DFT results

DFT (PBEsol) gives ordered CdS0.4Se0.6 in I4/mmm (-1.2% uniaxial strain along [001]) a computed band gap of 0.0 eV.

r2SCAN meta-GGA predicts that Y6P3As2Bi in C2/m has a volume of 25 Å³/atom.